C9H12N2O2S [P21] | r²SCAN+rVV10 | effective mass of electrons: 3.10 m_0
SrCuZn(PO4)2 [P-1, no. 2] | r²SCAN+U | formation energy per atom: -2.43 eV atom⁻¹
Sr4PdAg3 [Pmm2, no. 25] | DFT-r2SCAN | K_0: 33 GPa
RbPb3Br7 [C2/m, no. 12] | r²SCAN+rVV10 shifted to the HSE06 gap | direct optical absorption onset E_onset at 1 μm⁻¹: 3.46 eV | calculated optical absorption onset relative to E_g: 0.15 eV | direct optical absorption onset E_onset at 10 μm⁻¹: 3.81 eV | coefficient of direct absorption for 589 nm light: 0.00 per μm | photovoltaic efficiency limit of a 0.5 μm film from direct optical transitions: 1.4 %